DFT results

| Crystal | Space group | System | Theory | Remark | Result |
|---|---|---|---|---|---|
| intermetallic TiAu4Zn3 | P4/mmm | substitutional Cu impurity at the Au site (Cu_{Au}), 1/16 substitution | DFT-PBEsol | - | density of states within about 0.4 eV of the Fermi energy 0.494 states/eV per atom |
| calcium silver gallium sulfide CaAg2GaS4 | I-42m | - | DFT (r2SCAN) | - | density of states within about 0.4 eV of the Fermi energy 0.232 states/eV per atom |
| silver fluoride Ag3F8 | P21/c | substitutional Hg impurity at the Ag site (Hg_{Ag}) (site 1 of 2), x_Hg = 16.7% | DFT (r2SCAN) | - | density of states within about 0.4 eV of the Fermi energy 0.192 states/eV per atom |
| gold silver indium antimonide Au7AgIn2Sb2 | I4/mmm | substitutional Pb impurity at the Sb site (Pb_{Sb}), 1/4 substitution | DFT (r2SCAN) | - | density of states within about 0.4 eV of the Fermi energy 0.405 states/eV per atom |
| B20 nickel monosilicide | P213 | substitutional Ru impurity at the Si site (Ru_{Si}), 1/16 substitution | rev-vdW-DF2 | - | density of states within about 0.4 eV of the Fermi energy 0.371 states/eV per atom |
| C16 Al2Cu | - | substitutional vanadium impurity at the Cu site, x_V = 25% | hybrid DFT (HSE06) | - | density of states within about 0.4 eV of the Fermi energy 0.412 states/eV per atom |
| rhombohedral vanadium(III) oxide | - | substitutional C impurity at the O site (C_{O}), 1/24 substitution | r²SCAN+rVV10 | - | density of states within about 0.4 eV of the Fermi energy 0.450 states/eV per atom; spin polarization near EF 97.45 %; cell spin magnetic moment 30 μB; maximum spin magnetic moment on a single atom 1.658 μB |
| intermetallic Pu2TaRh9 | P-3m1 | - | DFT (r2SCAN) | - | density of states within about 0.4 eV of the Fermi energy 1.884 states/eV per atom |
| copper bismuth oxide Cu7BiO12 | Im-3 | neutral Cu vacancy (V_{Cu}) (4-fold site), supercell size: 40 atoms | DFT (r2SCAN) | - | density of states within about 0.4 eV of the Fermi energy 0.476 states/eV per atom |
| Si5C | P2/m | substitutional As impurity at the Si site (As_{Si}) (site 3 of 5), 1/20 substitution | GFN1-xTB (tight binding) | - | density of states within about 0.4 eV of the Fermi energy 0.253 states/eV per atom |
| Mo3Cu4Al4 | Cm | Co substituting for Cu (site 4 of 4), 1 in 12 | AM05 | - | density of states within about 0.4 eV of the Fermi energy 0.557 states/eV per atom |
| tantalum titanium carbide Ta5Ti2C7 | R-3m | substitutional Si impurity at the C site (Si_{C}) (site 1 of 4), x_Si = 14.3% | DFT (r2SCAN) | - | density of states within about 0.4 eV of the Fermi energy 0.349 states/eV per atom |
| NbMoS2Se2 | P-1 | neutral Nb vacancy (V_{Nb}), supercell size: 24 atoms | rVV10 | doubtful: it relaxed to a cell whose proportions differ from the given one's by over 8% | density of states within about 0.4 eV of the Fermi energy 0.470 states/eV per atom |
| intermetallic Ca5Zn2Al | Fmmm | neutral Al on the Zn site (Al_{Zn}), supercell size: 32 atoms | hybrid DFT (HSE06) | - | density of states within about 0.4 eV of the Fermi energy 0.617 states/eV per atom |
| intermetallic HfPd5Cu2 | C2/m | neutral Pd vacancy (V_{Pd}) (next to 4 Hf and 8 Pd), supercell size: 32 atoms | HSE03 | - | density of states within about 0.4 eV of the Fermi energy 0.244 states/eV per atom |
| zirconium platinum nickel germanide Zr2PtNiGe4 | Pm | neutral Pt vacancy (V_{Pt}), supercell size: 32 atoms | hybrid DFT (HSE06) | doubtful: the cell, or its vacuum, may be too small for this result | density of states within about 0.4 eV of the Fermi energy 0.438 states/eV per atom |
| La2PdSi3 | Fmmm | Ca substituting for La (next to 4 Pd and 8 Si), 1 in 8 | SCAN+rVV10 | - | density of states within about 0.4 eV of the Fermi energy 0.391 states/eV per atom |
| Ge4Si5C3 | P3m1 | - | DFT-PBEsol | - | density of states within about 0.4 eV of the Fermi energy 0.205 states/eV per atom |
| copper zirconium telluride Cu2ZrTe3 | C2/m | - | hybrid DFT (HSE06) | doubtful: the average over energy may be far from the value at the Fermi level itself, and can even change the other way | density of states within about 0.4 eV of the Fermi energy 0.028 states/eV per atom |
| LaGaAl3 | I4mm | - | DFT (r2SCAN) | - | density of states within about 0.4 eV of the Fermi energy 0.443 states/eV per atom |
| zirconium vanadium germanide ZrVGe | I4/mmm | - | vdW-DF2 | - | density of states within about 0.4 eV of the Fermi energy 0.653 states/eV per atom |
| Nb2WS6 | C2/m | - | DFT (LDA) | - | density of states within about 0.4 eV of the Fermi energy 0.350 states/eV per atom |
| intermetallic Ca2In3 | Fdd2 | - | DFT (r2SCAN) | - | density of states within about 0.4 eV of the Fermi energy 0.430 states/eV per atom |
| cubic CaAuBi | - | substitutional Ag impurity at the Ca site (Ag_{Ca}), 1/8 substitution | DFT (r2SCAN) | - | density of states within about 0.4 eV of the Fermi energy 0.149 states/eV per atom |